DFT results

When CaBiFeO₅ [P2₁/c] is calculated with r²SCAN+U, the effective mass of holes in the b direction is 8.7 m₀, the valence-band hole effective mass at an angle of 12° to c is 8.8 m₀ and the valence-band hole effective mass at an angle of 12° to the reciprocal axis a* is 27 m₀.
We ran r2SCAN meta-GGA on Ag5Rh2F12 [C2/m] and found that its effective mass of holes in the b direction is 4.5 m₀, its valence-band hole effective mass at an angle of 6° to the reciprocal axis a* is 5.1 m₀ and its valence-band hole effective mass at an angle of 6° to c is 37 m₀.
When PbO [Pmn21] is calculated with r²SCAN+rVV10, the effective mass of holes in the b direction is 1.3 m₀, the hole effective mass along c is 2.0 m₀ and the hole mass along the a-axis is 2.6 m₀.
When AcMo3(BO3)4 [R32] is calculated with r²SCAN+U, the basal-plane hole effective mass is 9.8 m₀ and the hole effective mass along c is 21 m₀.
When KAc₂TaO₆ [C2/m] is calculated with r2SCAN meta-GGA, the effective mass of holes in the b direction is 2.5 m₀, the hole mass along the a-axis is 5.5 m₀ and the hole effective mass mh* normal to the (001) plane is 36 m₀.
When Cs2H2SiP4O14 [P-1] is calculated with r2SCAN meta-GGA, the effective mass of holes in the b direction is 2.4 m₀ and the mh* (23° from a) is 32 m₀.
We ran r2SCAN meta-GGA on K₂W₃O₉(TeO₃) [P2₁/c] and found that its hole effective mass at 3° from the normal to the ab plane is 5.0 m₀, its effective mass of holes in the b direction is 7.8 m₀ and its mh* (3° from a) is 14 m₀.
We ran r2SCAN meta-GGA on CaPdF₄ [P2₁/c] and found that its valence-band hole effective mass at an angle of 11° to the reciprocal axis a* is 4.2 m₀, its valence-band hole effective mass at an angle of 11° to c is 7.8 m₀ and its effective mass of holes in the b direction is 8.3 m₀.
We ran r2SCAN meta-GGA on Li₂HfTiPt₂Ga₂ [P-4m2] and found that its basal-plane hole effective mass is 0.88 m₀ and its hole effective mass along c is 1.2 m₀.
We ran r²SCAN+U on Mg₄Co₅Te₃O₁₈ [C2/c] and found that its hole eff. mass (18° from [10−1]) is 8.9 m₀, its hole eff. mass (2° from [101]) is 12 m₀ and its effective mass of holes in the b direction is 27 m₀.
We ran r²SCAN+rVV10 on Bi₂IrS₄Br [C2/m] and found that its hole eff. mass (3° from [101]) is 0.31 m₀, its effective mass of holes in the b direction is 0.51 m₀ and its hole eff. mass (10° from [10−1]) is 1.3 m₀.
When Na₃PmEr₂S₆ [C2/m] is calculated with r2SCAN meta-GGA, the effective mass of holes in the b direction is 0.88 m₀, the hole mass along the a-axis is 0.89 m₀ and the hole effective mass mh* normal to the (001) plane is 2.1 m₀.
We ran r²SCAN+rVV10 on Fr₃KPo₂ [P-4m2] and found that its basal-plane hole effective mass is 2.9 m₀ and its hole effective mass along c is 1.2 m₀.
We ran r²SCAN+rVV10 on Cu3NbTe3S [R3m] and found that its basal-plane hole effective mass is 0.35 m₀ and its hole effective mass along c is 0.77 m₀.
We ran r²SCAN+rVV10 on Pd(AsF6)2 [P-1] and found that its effective hole mass at 19 degrees from the direction perpendicular to the a–c plane is 7.0 m₀ and its mh* (7° from a) is 26 m₀.
We ran r²SCAN+rVV10 on Ba₃UZrS₆ [R-3c] and found that its basal-plane hole effective mass is 13 m₀ and its hole effective mass along c is 0.37 m₀.